DFT results

O vacancy with added S near the amorphous HfO2/amorphous In2O3 interface (a-In2O3 side of interface 1, d = 2.4 Å) was studied in HISS (remark: one site in one model; a metastable level in HSE06; includes a wider rearrangement of the stack; its depth differs with its charge; the same calculation in HSE06 missed its lab check), where its (+1/0) charge transition level above the a-In2O3 VBM equals 1.33 eV.